Calculated properties

crystal & space group & system & theory & result \\
\hline
(100) Pd3S surface & Cmcm, No. 63 & 3.7 Å thick film & DFT-PBEsol & density of states within about 0.2 eV of the Fermi level 0.954 states/eV per atom \\
LaAuN & P4/nmm & (100) surface, 5.5 Å film & DFT-HSE06 & density of states within about 0.2 eV of the Fermi level 0.177 states/eV per atom \\
MgAu6Zn5 & Immm & (001) surface, 19.7 Å film & DFT-HSE06 & density of states within about 0.2 eV of the Fermi level 0.237 states/eV per atom \\
(110) Pd4RhTi5 surface & P4/mmm, No. 123 & 8.0 Å thick film & DFT-PBEsol & density of states within about 0.2 eV of the Fermi level 1.450 states/eV per atom \\
(110) FePd2Zn surface & P4/mmm, No. 123 & 3.9 Å thick film & WC & density of states within about 0.2 eV of the Fermi level 0.812 states/eV per atom; spin polarisation near the Fermi level -62.62 %; largest spin moment on one atom 3.182 μB \\
(11-20) GaTiZn surface & P-6m2, No. 187 & 16.7 Å thick film & DFT-HSE06 & density of states within about 0.2 eV of the Fermi level 0.353 states/eV per atom \\
(110) Ag3Hf2Ni surface & P4mm, No. 99 & 7.2 Å thick film & DFT-r2SCAN & density of states within about 0.2 eV of the Fermi level 0.609 states/eV per atom \\
AuFePd2 & P4/mmm, No. 123 & - & HSE12s & density of states within about 0.2 eV of the Fermi level 0.252 states/eV per atom; spin polarisation near the Fermi level -14.22 %; largest spin moment on one atom 3.573 μB \\